DFT results

## rock salt AlN with Lu on 4.17% of the cation sites, stress-free, one quasi-random Al46Lu2N48 cell
r2SCAN+rVV10 results
mean atomic charge of Al from Bader analysis: 2.54 e
mean atomic charge of Lu from Bader analysis: 1.94 e
mean atomic charge of N from Bader analysis: -2.52 e

## sphalerite-structure GaN:Yb (4.17 at.% of cations), no applied stress, one SQS realization with cell contents Ga46Yb2N48
r²SCAN results
remark: not checked against measurements
unit-cell parameter a: 4.526 angstrom

## nitrogen-on-oxygen substitutional defect in amorphous indium-gallium-zinc oxide (In:Ga:Zn molar ratio of 2:1:3), O site coordinated by one Ga (1.86 Å), two Zn (1.99, 2.07 Å) and one In (2.24 Å) in the pristine host
DD-PBE0 results
remark: a learned potential made the glass; not checked against measurements, and a related check on crystals missed; one site in one model
transition level ε(+1/-1) measured down from the CBM: 1.56 eV
transition level ε(+1/-1) measured from the VBM: 1.47 eV

## clean Ge(001)-2×1, strained by +1.5% in its plane, reaction SiH3CH3(g) → SiH2CH3* + H* (dissociative adsorption) at the two atoms of one dimer (bare Ge and bare Ge), 2.64 nm² cell
transition-state theory on rev-vdW-DF2//r2SCAN+rVV10 results
remark: r2SCAN+rVV10 missed its lab check on barriers
common logarithm of the barrier-crossing frequency per free site, in s⁻¹, from the gas at 1 Torr and 300 °C: -0.9
common logarithm of the barrier-crossing frequency per free site, in s⁻¹, from the gas at 1 Torr and 400 °C: -0.5
common logarithm of the barrier-crossing frequency per free site, in s⁻¹, from the gas at 1 Torr and 500 °C: -0.1
log10(k/s⁻¹) from the adsorbed state at 300 °C: 6.7
log10(k/s⁻¹) from the adsorbed state at 400 °C: 7.5
log10(k/s⁻¹) from the adsorbed state at 500 °C: 8.1

## GaF3(01-12) surface at its five-coordinated site, reaction Ga* + 3 F* + HNMe2(g) → Ga vacancy + GaF2(NMe2)(g) + HF(g) at a top Ga atom (originally bonded to 5 F), simulation cell with a 2.01 nm² cross-section parallel to the surface
ωB97M-V//r2SCAN+rVV10 results
remark: r2SCAN+rVV10 missed its lab check on which materials etch
ΔE_overall per atom removed: 4.76 eV

## O6 Re2 Sb1 (C2/c), relaxed using the r2SCAN functional, b the shortest axis and a the longest
r²SCAN results
average Fermi velocity: 3.69 ×10⁵ m/s

## gas-phase reaction Si(CH3)3(OCH3) + C6H5OH → Si(CH3)3(OC6H5) + CH3OH, second reactant: a molecular model of a phenolic hydroxyl; surface modeled: an oxidised carbon mask, or a resist
transition-state theory with Eckart tunneling on ωB97M-V//ωB97X-D3(BJ) results
remark: not checked against measurements
base-10 logarithm of the high-pressure-limit probability of reaction per collision at 100 °C: -22.6
base-10 logarithm of the high-pressure-limit probability of reaction per collision at 200 °C: -19.4
base-10 logarithm of the high-pressure-limit probability of reaction per collision at 300 °C: -17.2
base-10 logarithm of the high-pressure-limit probability of reaction per collision at 400 °C: -15.7

## polar orthorhombic (Pca21) Hf0.5Zr0.5O2 with Sn on 6.25% of the cation sites and uncompensated vacancies on 1.56% of the O sites, stress-free, one quasi-random Hf15Zr15Sn2O63 cell, uniform polarization reversal through the tetragonal structure
PBEsol results
remark: not checked against measurements
ferroelectric switching barrier: 54.6 meV per formula unit
relative energy of the reversed state (initial state = 0, dopants not redistributed): 28.5 meV per formula unit
P_s = ΔP/2 along the c axis: 49.0 μC/cm2

## gaseous GeH(CF3)⁻, doublet, anion of: hydrido(trifluoromethyl)germanium
ωB97X-D3(BJ) results
net atomic charge of germanium in the Hirshfeld scheme: -0.40 e
net atomic charge of hydrogen in the Hirshfeld scheme: -0.16 e
Hirshfeld charge of the trifluoromethyl group: -0.44 e
Ge Hirshfeld spin population: 0.87
H Hirshfeld spin population: 0.03
spin population on CF₃ (Hirshfeld): 0.10

## gas-phase electron-impact dissociative ionization Si2H5Cl + e⁻ → H⁺ + SiH2ClSiH2 + 2e⁻, parent molecule: chlorodisilane
B2GP-PLYP-D3(BJ)//ωB97X-D3(BJ) results
remark: not checked against measurements
0 K thermochemical limit for the reaction: 17.25 eV

## clean Si0.25Ge0.75(001)-2×1, band of the antisymmetric Si-H stretch of SiH2 bonded to two Si (one mode per cell) at the reacting site after the step Si2H6(g) → Si2H5* + H* (at the two atoms of one dimer (bare Si and bare Si)), 2.5 nm² cell
rev-vdW-DF2 results
remark: not checked against measurements; the product may have lower forms
absolute IR intensity A per cell (E-field perpendicular to the surface): 0.2 km/mol

## an O vacancy holding two H in amorphous In-Ga oxide (In:Ga = 3:1), mean over sites
DD-PBE0 + transition-state theory with r2SCAN prefactors results
remark: a learned potential made the glass; not checked against measurements; in r2SCAN it would probably ionise first at some sites; a larger cell would probably lower r2SCAN's barrier at most sites
log10 of the lowest-barrier reaction rate (per second) from two H on metals to one H on metal and a hydroxyl at 100 °C in charge state 0: -1.4
log10 of the lowest-barrier reaction rate (per second) from two H on metals to one H on metal and a hydroxyl at 250 °C in charge state 0: 2.8
log10 of the lowest-barrier reaction rate (per second) from two H on metals to one H on metal and a hydroxyl at 400 °C in charge state 0: 5.2

## Al(CH3)2Cl + TiI4 → Al(CH3)2ClI + TiI3 reaction with all species adsorbed on Al-terminated Al3Ti(110)
optB88-vdW//rev-vdW-DF2 results
remark: the same calculation in rev-vdW-DF2 missed its lab check; an adsorbate has partly split; close to its periodic image, so may depend on the cell's size; only an estimate, as no saddle converged
activation barrier from reactants adsorbed at infinite separation: 0.20 eV

## adsorbed HCO on Mo(111)
rev-vdW-DF2 results
adsorbate net charge from Bader charge analysis: -0.99 e
ΔWF on adsorption, 1.2 nm² per adsorbate: 0.15 eV
highest unscaled harmonic adsorbate frequency ω_max: 2050 cm-1

## cubic boron arsenide (F-43m), H_{As} defect, -1 charge state, spin 1/2, H relaxed off-center
r²SCAN results
hydrogen–arsenic separation (2nd–3rd closest As atoms neighbouring H or its initial position): 2.69 angstrom
H–As stretching force constant for the 2nd to 3rd nearest As atoms among the neighbors of H and of its initial site: 1.0 eV/Å²
distance r(H–B) to the 4th nearest B (counting atoms neighbouring H or its site before relaxation): 2.69 angstrom
k_stretch(H–B) for the 4th closest B to H among those adjacent to it or to its initial site: 0.4 eV/Å²

## wurtzite Al0.75Sc0.25N alloyed with La at 12.5% of the cation sites, no applied stress, one SQS realization with cell contents Al30Sc12La6N48
PBEsol results
clamped static relative permittivity perpendicular to the c axis: 12.44
ε_zz (static, z ∥ c) at constant strain: 16.69